First-principles data

r2SCAN+rVV10 predicts that C18H14N4O2 in P-1 has a minimum H–N interatomic distance of 1.03 Å, a minimum C–H interatomic distance of 1.08 Å, a minimum C–O interatomic distance of 1.23 Å, a minimum C–N interatomic distance of 1.34 Å and a minimum C–C interatomic distance of 1.39 Å.

r²SCAN predicts that Cr(Se2O5)(SeO4) in Cc, no. 9 has a minimum Se–O interatomic distance of 1.59 Å and a minimum Cr–O interatomic distance of 1.82 Å.